Calculations on ZrMoSi4 (P2) (-0.8% uniaxial strain along [001]) with GGA-PBE yield a lattice constant a of 4.823 Å, a lattice constant b of 6.657 Å, a lattice constant c of 8.386 Å, a density of 5.542 g/cm³, a mean distance to the nearest neighbour of 2.578 Å and a shortest distance from Zr to its first shell of neighbours of 2.644 Å. Calculations on an atomically thin sheet of Bi2SbAsSe3Te3 (-1% in-plane biaxial strain) with GGA-PBEsol (remark: doubtful) yield a hole mass (harmonic mean over directions) of 0.472 m_e.